Simulation summary

HSE06@PBE gives tetragonal SrAl2HfO6 [P4/mmm] a calculated minimum vertical band gap of 4.642 eV.